Te$_2$Se (P2$_1$/c) was studied in r2SCAN, where its shear elastic modulus equals 9 GPa and its modulus of elasticity equals 21 GPa.
Within r2SCAN, MgNbB4 (Pmmm) is found to have a shear elastic modulus of 212 GPa and a modulus of elasticity of 485 GPa.
SbTe$_2$ (C2/m) was studied in r2SCAN+rVV10, where its shear elastic modulus equals 10 GPa and its modulus of elasticity equals 27 GPa.
Within r2SCAN, rhombohedral AgBe3AlO5 (R3m, rhombohedral) is found to have a shear elastic modulus of 91 GPa and a modulus of elasticity of 238 GPa.
AsTeSe$_4$ (C2/m) was studied in r2SCAN+rVV10, where its shear elastic modulus equals 15 GPa and its modulus of elasticity equals 39 GPa.
Within r2SCAN+rVV10, V$_2$Mo$_2$O$_{11}$ (R$\bar{3}$m) is found to have a shear elastic modulus of 32 GPa and a modulus of elasticity of 82 GPa.
Sr2Si5N8 (Cc) was studied in r2SCAN, where its shear elastic modulus equals 101 GPa and its modulus of elasticity equals 253 GPa.
Within r2SCAN, LiMg$_2$Nb$_3$B$_{12}$ (P6/mmm) is found to have a shear elastic modulus of 159 GPa and a modulus of elasticity of 373 GPa.
Within r2SCAN, KMg$_3$AlSi$_3$O$_{10}$(OH)$_2$ (P1) is found to have a shear elastic modulus of 23 GPa and a modulus of elasticity of 59 GPa. As measured, KMg3AlSi3O10(OH)2 (phlogopite, C2/m) has a shear modulus of 26.6 GPa (natural mineral, Slyudyanka) and a Young's modulus of 68 GPa (natural mineral, Aldan).
Mg$_2$Cu (Fddd) was studied in r2SCAN, where its shear elastic modulus equals 34 GPa and its modulus of elasticity equals 86 GPa.
Within r2SCAN, Ti$_3$Ru$_5$B$_2$ (P4/mbm) is found to have a shear elastic modulus of 129 GPa and a modulus of elasticity of 332 GPa.
Si$_3$N$_4$ (C2/m) was studied in r2SCAN, where its shear elastic modulus equals 100 GPa and its modulus of elasticity equals 250 GPa. When Si3N4 (P63/m) is measured, the Young's modulus is 300 GPa (ceramic, hot-pressed, fully dense). When Si3N4 (phase not stated) is measured, the shear modulus is 119.1 GPa (ceramic, 298 K, hot-pressed).